- clean (010) facet of β-Ga2O3, top Ga atom (originally bonded to 3 O) carrying 1 hfac (the surface has 1 H on its O atoms), 1.37 nm² surface cell: r2SCAN+rVV10 (remark: a state may be metastable; the surface is metastable, as it has a lower form) outward displacement of the Ga atom 0.12 Å